DFT results

trigonal Ni2Al3 (P-3m1), migration of the bromine interstitial, ground state Br on an Ni site with that Ni atom ejected, highest saddle for diffusion in the (001) plane, Br coordinated by 8 Al and 5 Ni by r²SCAN => nearest Br–Al separation 2.48 angstrom, nearest Br–Ni separation 2.50 angstrom, distance from Br to the nearest ideal Al lattice site 2.15 angstrom, jump length of Br 1.33 angstrom